{"compound": "orthorhombic Co₂PtSi₆", "space_group": "Immm, No. 71", "method": "r²SCAN", "average DOS within approximately ±0.2 eV of the Fermi level [states/eV per atom]": 0.268}
{"compound": "Co4HfZrSi4", "space_group": "C2/m", "system": "(010) surface, 5.5 Å film", "method": "PBEsol", "average DOS within approximately ±0.2 eV of the Fermi level [states/eV per atom]": 1.015}
{"compound": "cubic AlPdLi₂(110) slab", "space_group": "F4̄3m, No. 216", "system": "film 4.3 angstroms in thickness", "method": "r²SCAN", "remark": "doubtful", "average DOS within approximately ±0.2 eV of the Fermi level [states/eV per atom]": 0.370}
{"compound": "PtTe2", "space_group": "P-3m1", "system": "(10-10) surface, 7.0 Å film", "method": "WC", "average DOS within approximately ±0.2 eV of the Fermi level [states/eV per atom]": 0.216}
{"compound": "TiS2", "space_group": "P-3m1", "system": "sheet, 3 layers", "method": "PBE+D3(BJ)", "remark": "doubtful", "average DOS within approximately ±0.2 eV of the Fermi level [states/eV per atom]": 0.143}
{"compound": "RhSn", "space_group": "P213", "system": "(001) surface, 5.1 Å film", "method": "PBEsol", "average DOS within approximately ±0.2 eV of the Fermi level [states/eV per atom]": 0.552}
{"compound": "orthorhombic ZrSrTe₆", "space_group": "Amm2, No. 38", "method": "LDA", "average DOS within approximately ±0.2 eV of the Fermi level [states/eV per atom]": 0.392}
{"compound": "trigonal Sn₂AuLi(101̄0) slab", "space_group": "P3̄m1, No. 164", "system": "film 11.3 angstroms in thickness", "method": "rev-vdW-DF2", "average DOS within approximately ±0.2 eV of the Fermi level [states/eV per atom]": 0.392}